Calculated properties

With r²SCAN, we obtain for titanium diboride in P6/mmm (AlB2-type phase, stretched in the [10-10] direction under uniaxial stress conditions) a transverse strain perpendicular to the loading direction and to [-12-10] at 1% tensile strain of -0.2 %, a transverse strain perpendicular to the loading direction and to [-12-10] at 2.5% tensile strain of -0.5 %, a transverse strain perpendicular to the loading direction and to [-12-10] at 5% tensile strain of -0.9 %, a transverse strain perpendicular to the loading direction and to [-12-10] at 7.5% tensile strain of -1.4 %, a transverse strain perpendicular to the loading direction and to [-12-10] at 10% tensile strain of -1.8 % and a transverse strain perpendicular to the loading direction and to [-12-10] at 12.5% tensile strain of -2.3 %.

Calculations on zinc monoxide in P63mc (B4 structure, tensile axis ∥ [2-1-13], uniaxial stress state) with r²SCAN yield a transverse strain perpendicular to the loading direction and to [01-10] at 15% tensile strain of -8.5 %, a transverse strain perpendicular to the loading direction and to [01-10] at 17.5% tensile strain of -10.5 %, a transverse strain perpendicular to the loading direction and to [01-10] at 19% tensile strain of -12.7 %, a transverse strain perpendicular to the loading direction and to [01-10] at 19.6% tensile strain of -13.6 %, a transverse strain perpendicular to the loading direction and to [01-10] at 20% tensile strain of -14.2 % and a transverse strain perpendicular to the loading direction and to [01-10] at 20.3% tensile strain of -14.8 %.

Calculations on CeO2 in Fm-3m (fluorite-type structure, in tension along [100], other stresses relaxed) with r²SCAN (remark: run without spin, though a magnetic state lies lower at the highest stress; past the first instability in r2SCAN) yield a lateral strain in the [010] direction at 22.5% elongation of -3.2 %, a lateral strain in the [010] direction at 25% elongation of -3.3 %, a lateral strain in the [010] direction at 27.5% elongation of -3.4 %, a lateral strain in the [010] direction at 30% elongation of -3.4 %, a lateral strain in the [010] direction at 32.5% elongation of -3.4 % and a lateral strain in the [010] direction at 35% elongation of -3.4 %.

With r²SCAN, we obtain for burnt lime in Fm-3m (under uniaxial tension along [100], all other stress components relaxed) a transverse strain perpendicular to the loading direction and to [010] at 1% tensile strain of -0.2 %, a transverse strain perpendicular to the loading direction and to [010] at 2.5% tensile strain of -0.5 %, a transverse strain perpendicular to the loading direction and to [010] at 5% tensile strain of -0.9 % and a transverse strain perpendicular to the loading direction and to [010] at 7.5% tensile strain of -1.3 %.